interstitial F near the interface of HfO2/SiO2 on Si(001) (model 2), 0.2 Å into the amorphous SiO2 from interface 3, the second interface of SiO2 with HfO2, bonded to 1 Hf at charge -1; TASK (remark: one site in one model; shallow levels aren't counted); stable charge state throughout the Si band gap: -1 e